crystal  symmetry  case  method  result
MgGa2GeN4(110) slab  I-42m, tetragonal  outermost layer N, subsurface 2 Ga and, on the other side, outermost layer MgGeN2, subsurface N  DFT-r2SCAN  mean specific surface energy 1.98 J/m2; energy of occupied surface states above the valence band maximum 0.35 eV; unoccupied surface-state position below the conduction band edge 0.17 eV; mean tensile surface stress τ (in-plane average) -0.3 N/m
LaCr2Al20(111) slab  Fd-3m, cubic  outermost layer La, subsurface 3 Al and, on the other side, outermost layer 3 Al, subsurface 3 Al and 6 Al  DFT-r2SCAN  mean specific surface energy 1.01 J/m2; mean tensile surface stress τ (in-plane average) 2.1 N/m